Relaxed structures from a DFT study of interstitial Be at the Sb core of the 90° Shockley partial in GaSb (F-43m)

They can include metastable forms and reference structures, such as a clean host or a free molecule. Learned potentials proposed many of the starting structures, and made any amorphous part.

The defect in the dipole's cell (BeGa288Sb288, charge -3, net moment 1 μB), relaxed in r2SCAN:
577
Lattice="21.2393 -21.3152 0.0118 23.7565 21.3152 -0.032 0 0 17.3492" pbc="T T T"
Sb 22.134 -18.209 0.028
Ga 24.604 -17.313 0.022
Sb 24.494 -14.657 0.013
Sb 16.994 -14.624 0.01
Ga 19.496 -13.743 0.014
Ga 26.956 -13.726 0.005
Sb 11.886 -11.096 0.013
Sb 19.449 -11.079 0.011
Sb 26.911 -11.089 0
Ga 21.954 -10.201 0.007
Sb 21.976 -7.541 0.008
Ga 24.482 -6.652 0.002
Ga 31.882 -6.75 0.003
Ga 9.302 -6.626 0.017
Ga 16.975 -6.638 0.001
Sb 31.936 -4.136 -0.009
Sb 9.209 -3.96 0.022
Sb 17.091 -3.977 -0.005
Sb 24.595 -3.994 0.003
Sb 39.14 -3.999 0.033
Ga 4.153 -3.11 0.028
Ga 19.64 -3.099 0.001
Ga 27.103 -3.091 -0.008
Ga 34.34 -3.055 0.031
Sb 19.997 -0.452 0.001
Sb 41.361 -0.439 -0.001
Ga 38.842 0.45 0.026
Sb 22.865 3.109 -0.002
Sb 38.375 3.104 -0.011
Sb 15.524 3.243 0.001
Ga 33.192 3.808 -0.004
Ga 25.403 3.998 -0.004
Ga 40.863 4.026 -0.015
Ga 18 4.073 0.001
Sb 33.14 6.532 -0.016
Sb 18.07 6.707 0.001
Sb 25.516 6.658 -0.004
Ga 28.05 7.52 -0.001
Ga 35.647 7.522 -0.015
Ga 20.555 7.587 -0.004
Sb 20.572 10.235 -0.001
Sb 28.075 10.19 -0.004
Ga 15.597 11.112 0.022
Ga 23.065 11.116 -0.006
Ga 30.594 11.074 0.001
Sb 30.559 13.749 -0.008
Sb 23.021 13.77 -0.002
Ga 18.016 14.668 0.008
Ga 25.517 14.652 -0.007
Sb 25.413 17.308 -0.005
Ga 20.368 18.214 0.005
Sb 3.815 -0.451 0.125
Ga 8.608 0.43 0.084
Ga 1.287 0.451 0.074
Sb 15.548 13.756 0.059
Ga 14.941 0.687 0.345
Ga 12.657 0.672 1.346
Be 35.276 0.48 1.744
Sb 13.22 -3.86 2.005
Sb 11.885 3.165 2.027
Sb 30.632 -11.087 2.142
Ga 13.167 -6.55 2.095
Ga 15.846 -3.041 2.144
Sb 37.51 -0.407 2.119
Ga 26.235 0.448 2.111
Sb 34.577 2.862 2.092
Ga 29.26 3.913 2.149
Ga 7.042 4.057 2.127
Ga 14.295 4.16 2.133
Ga 9.426 7.603 2.098
Sb 18.395 -18.187 2.189
Ga 20.88 -17.298 2.193
Sb 20.758 -14.642 2.183
Sb 28.2 -14.619 2.156
Ga 23.246 -13.762 2.178
Ga 15.704 -13.749 2.18
Sb 15.672 -11.072 2.17
Sb 23.193 -11.107 2.174
Ga 33.134 -10.258 2.16
Ga 10.627 -10.172 2.187
Ga 18.188 -10.185 2.182
Ga 25.68 -10.215 2.173
Sb 25.689 -7.568 2.172
Sb 33.106 -7.636 2.163
Sb 10.632 -7.472 2.179
Sb 18.209 -7.517 2.188
Ga 28.18 -6.701 2.16
Ga 20.733 -6.647 2.179
Ga 35.535 -6.626 2.23
Sb 28.248 -4.058 2.16
Sb 5.46 -3.978 2.203
Sb 20.846 -3.986 2.185
Ga 30.743 -3.241 2.152
Ga 23.37 -3.09 2.166
Ga 7.965 -3.024 2.237
Ga 37.887 -3.044 2.189
Sb 31.095 -0.619 2.156
Sb 16.404 -0.425 2.242
Sb 23.688 -0.441 2.168
Ga 18.892 0.457 2.201
Ga 42.532 0.472 2.171
Sb 4.609 3.099 2.18
Sb 19.154 3.113 2.17
Sb 26.658 3.089 2.152
Ga 21.653 4.011 2.168
Ga 37.035 3.967 2.157
Sb 29.325 6.6 2.155
Sb 36.951 6.643 2.152
Sb 21.769 6.67 2.164
Sb 14.358 6.769 2.164
Ga 31.882 7.45 2.163
Ga 16.85 7.588 2.167
Ga 24.275 7.56 2.162
Sb 16.85 10.221 2.171
Sb 24.309 10.22 2.163
Sb 31.884 10.16 2.159
Ga 19.325 11.123 2.165
Ga 26.82 11.104 2.161
Sb 19.274 13.77 2.165
Sb 26.791 13.769 2.163
Ga 21.754 14.656 2.163
Ga 29.3 14.67 2.165
Sb 21.64 17.307 2.161
Ga 24.115 18.197 2.157
Sb 23.797 20.858 2.174
Sb 35.436 -3.968 2.278
Ga 5.112 0.456 2.273
Sb 7.698 -0.358 2.428
Ga 33.591 -0.143 2.951
Sb 12.669 -0.377 3.874
Ga 12.074 -2.973 4.229
Ga 38.793 0.47 4.242
Ga 10.682 4.115 4.228
Sb 24.484 -14.663 4.348
Sb 16.994 -14.635 4.348
Ga 26.96 -13.775 4.339
Sb 19.449 -11.092 4.345
Sb 26.899 -11.132 4.338
Ga 29.38 -10.262 4.32
Ga 14.392 -10.161 4.33
Ga 21.952 -10.214 4.343
Sb 21.972 -7.555 4.342
Sb 29.356 -7.638 4.333
Sb 14.403 -7.465 4.305
Ga 31.856 -6.858 4.337
Ga 24.471 -6.662 4.338
Sb 31.808 -4.254 4.341
Sb 24.572 -4.007 4.332
Sb 39.167 -3.999 4.321
Ga 27.075 -3.124 4.324
Sb 27.346 -0.472 4.313
Sb 41.325 -0.436 4.328
Ga 29.859 0.367 4.258
Sb 30.501 2.98 4.326
Sb 15.443 3.109 4.277
Sb 22.873 3.109 4.333
Sb 38.369 3.118 4.329
Sb 8.218 3.228 4.33
Ga 33.205 3.703 4.28
Ga 17.929 3.998 4.332
Ga 25.412 3.998 4.316
Ga 40.867 4.02 4.328
Sb 33.141 6.465 4.323
Sb 10.665 6.743 4.25
Sb 18.04 6.654 4.331
Sb 25.528 6.664 4.322
Ga 28.063 7.537 4.31
Ga 35.64 7.494 4.322
Ga 13.138 7.613 4.333
Ga 20.529 7.553 4.33
Sb 13.123 10.233 4.335
Sb 20.556 10.209 4.329
Sb 28.099 10.215 4.319
Ga 15.61 11.096 4.33
Ga 23.048 11.101 4.33
Ga 30.627 11.116 4.316
Sb 15.571 13.73 4.334
Sb 23.005 13.757 4.33
Sb 30.626 13.811 4.322
Ga 25.499 14.64 4.327
Ga 18.029 14.666 4.329
Sb 25.384 17.297 4.327
Ga 20.387 18.218 4.326
Sb 22.134 -18.209 4.362
Ga 24.607 -17.312 4.359
Ga 19.496 -13.753 4.352
Sb 11.882 -11.116 4.35
Ga 16.947 -6.604 4.356
Ga 9.387 -6.508 4.357
Sb 17.03 -3.931 4.367
Sb 9.413 -3.796 4.363
Ga 4.114 -3.121 4.356
Ga 19.602 -3.079 4.352
Sb 3.767 -0.46 4.364
Sb 19.958 -0.431 4.429
Ga 15.152 0.436 4.392
Ga 1.252 0.45 4.356
Ga 22.5 0.461 4.366
Ga 34.215 -3.302 4.57
Ga 8.808 0.663 4.7
Sb 33.563 -0.82 5.443
Ga 11.085 0.659 5.704
Sb 30.912 -0.749 6.415
Sb 37.69 -0.466 6.447
Sb 11.833 3.148 6.375
Ga 9.433 7.574 6.441
Sb 18.381 -18.202 6.536
Ga 20.869 -17.313 6.534
Sb 20.747 -14.655 6.526
Sb 28.194 -14.617 6.524
Ga 23.237 -13.777 6.522
Ga 15.712 -13.744 6.513
Sb 15.674 -11.072 6.496
Sb 23.178 -11.122 6.517
Sb 30.631 -11.108 6.485
Ga 33.118 -10.25 6.517
Ga 10.625 -10.181 6.516
Ga 18.192 -10.196 6.512
Ga 25.664 -10.239 6.505
Sb 25.658 -7.596 6.511
Sb 33.105 -7.633 6.524
Sb 10.63 -7.481 6.523
Sb 18.218 -7.533 6.507
Ga 28.147 -6.751 6.505
Ga 20.738 -6.655 6.51
Ga 13.161 -6.555 6.494
Sb 28.153 -4.12 6.514
Sb 5.432 -4.014 6.511
Sb 20.854 -3.997 6.506
Sb 13.208 -3.862 6.485
Ga 30.63 -3.356 6.501
Ga 7.923 -3.054 6.509
Ga 23.379 -3.101 6.507
Ga 37.952 -3.128 6.506
Sb 23.71 -0.451 6.516
Ga 26.213 0.469 6.491
Ga 42.533 0.458 6.504
Sb 4.604 3.108 6.518
Sb 19.128 3.103 6.507
Sb 26.637 3.106 6.49
Ga 14.316 4.018 6.463
Ga 21.643 3.997 6.498
Ga 29.216 3.956 6.457
Ga 37.08 3.989 6.521
Ga 7.048 4.064 6.526
Sb 29.306 6.629 6.48
Sb 14.34 6.666 6.481
Sb 21.762 6.66 6.498
Sb 36.962 6.657 6.497
Ga 24.273 7.544 6.491
Ga 31.862 7.47 6.461
Ga 16.821 7.557 6.493
Sb 16.837 10.201 6.498
Sb 24.304 10.206 6.494
Sb 31.875 10.173 6.48
Ga 19.318 11.103 6.494
Ga 26.815 11.084 6.488
Sb 26.777 13.748 6.49
Sb 19.274 13.753 6.49
Ga 29.284 14.64 6.483
Ga 21.754 14.654 6.498
Sb 21.645 17.308 6.495
Ga 24.121 18.203 6.5
Sb 23.835 20.869 6.515
Ga 35.602 -6.817 6.554
Sb 35.577 -4.206 6.603
Ga 15.798 -3 6.56
Sb 7.349 -0.437 6.615
Ga 4.87 0.446 6.567
Ga 18.66 0.462 6.591
Sb 34.562 3.049 6.564
Sb 16.059 -0.339 6.744
Ga 35.254 0.503 6.918
Sb 11.079 -0.409 8.208
Sb 14.436 -7.518 8.641
Ga 11.704 -3.004 8.555
Sb 27.424 -0.46 8.632
Ga 29.969 0.433 8.619
Sb 30.469 3.059 8.628
Ga 10.693 4.091 8.562
Sb 10.655 6.716 8.609
Ga 13.138 7.564 8.647
Sb 22.137 -18.213 8.703
Ga 24.606 -17.315 8.697
Sb 24.494 -14.659 8.689
Sb 16.976 -14.648 8.69
Ga 19.481 -13.758 8.695
Ga 26.957 -13.727 8.681
Sb 11.881 -11.109 8.692
Sb 19.438 -11.093 8.689
Sb 26.912 -11.09 8.677
Ga 14.401 -10.199 8.67
Ga 21.944 -10.211 8.686
Ga 29.402 -10.224 8.655
Sb 21.964 -7.55 8.687
Sb 29.402 -7.589 8.67
Ga 24.468 -6.661 8.684
Ga 31.895 -6.741 8.688
Ga 9.3 -6.625 8.689
Ga 16.971 -6.644 8.679
Sb 31.913 -4.11 8.674
Sb 9.208 -3.96 8.696
Sb 17.09 -3.981 8.674
Sb 24.566 -4 8.69
Sb 39.184 -4.05 8.671
Ga 4.151 -3.114 8.697
Ga 19.638 -3.1 8.682
Ga 27.072 -3.111 8.687
Sb 19.997 -0.451 8.683
Sb 41.348 -0.46 8.676
Ga 1.278 0.446 8.738
Ga 38.81 0.37 8.693
Ga 22.513 0.463 8.674
Sb 38.361 3.038 8.683
Sb 8.278 3.106 8.663
Sb 22.863 3.111 8.672
Sb 15.526 3.242 8.675
Ga 33.094 3.885 8.672
Ga 25.402 3.999 8.665
Ga 40.847 4.002 8.68
Ga 18.001 4.077 8.674
Sb 33.104 6.581 8.655
Sb 18.068 6.712 8.669
Sb 25.514 6.659 8.665
Ga 28.048 7.521 8.658
Ga 35.637 7.503 8.666
Ga 20.556 7.586 8.667
Sb 13.128 10.188 8.655
Sb 20.57 10.234 8.667
Sb 28.072 10.19 8.662
Ga 15.617 11.046 8.686
Ga 23.064 11.112 8.664
Ga 30.594 11.067 8.655
Sb 15.589 13.671 8.716
Sb 30.558 13.745 8.657
Sb 23.02 13.766 8.664
Ga 18.041 14.624 8.664
Ga 25.516 14.648 8.663
Sb 25.412 17.304 8.663
Ga 20.394 18.196 8.669
Ga 34.401 -3.289 8.766
Sb 3.809 -0.454 8.792
Ga 8.608 0.427 8.758
Ga 14.944 0.686 9.02
Sb 34.955 -0.749 9.191
Ga 12.659 0.671 10.02
Sb 13.22 -3.858 10.68
Sb 11.885 3.161 10.702
Sb 28.198 -14.625 10.832
Sb 15.648 -11.113 10.847
Sb 23.199 -11.103 10.849
Sb 30.629 -11.099 10.82
Ga 33.128 -10.279 10.833
Ga 25.686 -10.204 10.848
Sb 33.112 -7.66 10.839
Sb 25.702 -7.554 10.847
Ga 28.196 -6.674 10.836
Ga 13.166 -6.547 10.77
Sb 28.285 -4.021 10.84
Ga 30.785 -3.162 10.846
Ga 15.846 -3.038 10.82
Sb 31.025 -0.504 10.798
Sb 37.509 -0.548 10.805
Ga 26.243 0.455 10.829
Ga 42.538 0.455 10.84
Sb 19.155 3.12 10.847
Sb 26.645 3.099 10.832
Ga 36.956 3.818 10.842
Ga 29.231 3.946 10.835
Ga 21.657 4.015 10.847
Ga 7.041 4.052 10.802
Ga 14.296 4.156 10.808
Sb 36.892 6.543 10.83
Sb 29.308 6.626 10.83
Sb 21.768 6.674 10.841
Sb 14.361 6.764 10.841
Ga 31.853 7.496 10.841
Ga 9.424 7.592 10.774
Ga 16.855 7.577 10.848
Ga 24.277 7.558 10.839
Sb 24.307 10.219 10.838
Sb 31.872 10.191 10.832
Ga 19.331 11.113 10.841
Ga 26.819 11.1 10.834
Sb 19.282 13.757 10.842
Sb 26.787 13.766 10.837
Ga 21.762 14.645 10.837
Ga 29.298 14.663 10.835
Sb 21.651 17.293 10.834
Ga 24.122 18.19 10.83
Sb 23.803 20.85 10.843
Sb 18.402 -18.204 10.866
Ga 20.884 -17.302 10.868
Sb 20.759 -14.646 10.858
Ga 15.657 -13.807 10.859
Ga 23.248 -13.759 10.853
Ga 10.625 -10.167 10.86
Ga 18.168 -10.211 10.859
Sb 10.631 -7.468 10.852
Sb 18.198 -7.535 10.865
Ga 35.591 -6.804 10.909
Ga 20.723 -6.656 10.858
Sb 35.575 -4.192 10.938
Sb 5.457 -3.983 10.875
Sb 20.839 -3.992 10.868
Ga 23.363 -3.091 10.859
Ga 37.988 -3.148 10.85
Ga 7.96 -3.026 10.91
Sb 16.407 -0.423 10.92
Sb 23.693 -0.441 10.857
Ga 5.107 0.452 10.943
Ga 18.895 0.462 10.882
Sb 34.294 2.978 10.873
Sb 4.609 3.095 10.854
Sb 16.858 10.205 10.859
Ga 33.51 0.404 11.001
Sb 7.694 -0.36 11.1
Sb 12.668 -0.376 12.548
Ga 12.072 -2.971 12.902
Ga 38.841 0.428 12.934
Ga 10.681 4.111 12.903
Sb 10.666 6.738 12.926
Sb 22.142 -18.209 13.035
Ga 24.613 -17.309 13.033
Sb 16.986 -14.651 13.02
Sb 24.49 -14.658 13.022
Ga 19.49 -13.759 13.023
Ga 26.965 -13.765 13.014
Sb 11.883 -11.109 13.021
Sb 19.449 -11.097 13.019
Sb 26.91 -11.119 13.011
Ga 14.391 -10.159 13.003
Ga 21.954 -10.211 13.017
Ga 29.39 -10.242 12.993
Sb 21.981 -7.552 13.016
Sb 29.378 -7.611 13.003
Sb 14.403 -7.464 12.978
Ga 31.875 -6.817 12.998
Ga 24.482 -6.651 13.013
Ga 16.946 -6.603 13.031
Ga 9.385 -6.504 13.031
Sb 31.889 -4.205 12.996
Sb 24.598 -3.996 13.011
Sb 39.2 -4.032 13.027
Sb 17.029 -3.93 13.043
Sb 9.41 -3.793 13.037
Ga 4.113 -3.127 13.033
Ga 19.599 -3.077 13.031
Ga 27.105 -3.1 13.008
Sb 3.77 -0.464 13.037
Sb 27.413 -0.453 13.013
Sb 41.375 -0.459 13.01
Ga 1.257 0.448 13.027
Ga 29.946 0.389 13.022
Sb 30.463 3.033 13.021
Sb 15.444 3.11 12.953
Sb 22.878 3.112 13.014
Sb 38.358 3.071 13.004
Sb 8.217 3.226 13.005
Ga 17.93 4.001 13.013
Ga 25.418 3.999 13.011
Ga 40.854 4.002 12.989
Sb 33.104 6.582 13.029
Sb 18.041 6.657 13.018
Sb 25.528 6.665 13.005
Ga 28.062 7.54 13.003
Ga 35.639 7.503 12.997
Ga 13.138 7.607 13.008
Ga 20.53 7.557 13.011
Sb 13.126 10.226 13.009
Sb 20.553 10.213 13.015
Sb 28.096 10.218 13.001
Ga 15.621 11.066 13.031
Ga 23.049 11.1 13.01
Ga 30.621 11.126 13.002
Sb 23.004 13.755 13.012
Sb 30.622 13.818 13
Ga 18.046 14.642 13.017
Ga 25.499 14.636 13.005
Sb 25.382 17.293 13.007
Ga 20.414 18.2 13.009
Ga 34.331 -3.29 13.082
Sb 19.965 -0.429 13.108
Ga 15.151 0.438 13.068
Ga 22.511 0.463 13.055
Ga 33.086 3.886 13.055
Sb 15.594 13.69 13.06
Sb 33.919 -0.692 13.341
Ga 8.804 0.661 13.375
Ga 11.083 0.658 14.378
Sb 31.332 -0.645 15.022
Sb 37.764 -0.463 15.15
Sb 11.832 3.147 15.051
Ga 14.315 4.019 15.139
Ga 9.435 7.581 15.113
Sb 18.388 -18.198 15.199
Ga 20.875 -17.307 15.202
Sb 20.756 -14.647 15.196
Sb 28.196 -14.614 15.197
Ga 23.247 -13.763 15.193
Ga 15.717 -13.737 15.184
Sb 15.679 -11.065 15.167
Sb 23.195 -11.104 15.188
Sb 30.635 -11.1 15.157
Ga 10.626 -10.173 15.191
Ga 18.197 -10.19 15.184
Ga 25.683 -10.208 15.177
Ga 33.122 -10.237 15.182
Sb 25.698 -7.558 15.18
Sb 33.106 -7.619 15.187
Sb 10.63 -7.475 15.195
Sb 18.223 -7.528 15.179
Ga 20.745 -6.651 15.182
Ga 28.191 -6.681 15.172
Ga 35.583 -6.737 15.224
Ga 13.162 -6.551 15.167
Sb 5.431 -4.012 15.19
Sb 20.864 -3.993 15.178
Sb 28.269 -4.036 15.175
Sb 13.206 -3.859 15.158
Ga 30.771 -3.228 15.161
Ga 7.922 -3.054 15.186
Ga 23.391 -3.095 15.181
Ga 37.944 -3.124 15.182
Ga 15.795 -2.997 15.234
Sb 23.743 -0.448 15.197
Ga 4.868 0.446 15.243
Ga 35.301 0.442 15.209
Ga 26.263 0.457 15.197
Ga 42.567 0.463 15.183
Sb 34.571 3.033 15.154
Sb 4.605 3.11 15.193
Sb 19.129 3.102 15.184
Sb 26.651 3.103 15.184
Ga 21.644 3.999 15.176
Ga 29.23 3.959 15.188
Ga 37.065 4.003 15.169
Ga 7.049 4.066 15.2
Sb 29.309 6.635 15.178
Sb 14.339 6.668 15.159
Sb 21.763 6.662 15.177
Sb 36.967 6.67 15.166
Ga 24.274 7.546 15.173
Ga 31.853 7.506 15.195
Ga 16.821 7.56 15.185
Sb 16.836 10.205 15.207
Sb 24.305 10.208 15.174
Sb 31.871 10.198 15.176
Ga 19.316 11.11 15.185
Ga 26.816 11.085 15.172
Sb 26.777 13.749 15.17
Sb 19.27 13.761 15.195
Ga 29.283 14.642 15.165
Ga 21.753 14.655 15.184
Sb 21.644 17.308 15.192
Ga 24.122 18.203 15.184
Sb 23.86 20.87 15.196
Sb 35.532 -4.114 15.267
Sb 7.348 -0.436 15.293
Ga 18.657 0.463 15.264
Sb 16.057 -0.337 15.418
Sb 11.078 -0.409 16.883
Ga 11.705 -3.004 17.231
Sb 34.014 -0.456 17.237
Ga 30.148 0.371 17.227
Ga 10.694 4.097 17.236
Ga 14.407 -10.189 17.339
Ga 29.398 -10.223 17.324
Sb 29.393 -7.59 17.338
Sb 14.439 -7.51 17.312
Sb 27.523 -0.458 17.321
Ga 22.512 0.461 17.337
Sb 30.544 3.028 17.321
Sb 8.279 3.11 17.338
Sb 10.656 6.724 17.282
Ga 13.139 7.578 17.321
Sb 13.125 10.206 17.327
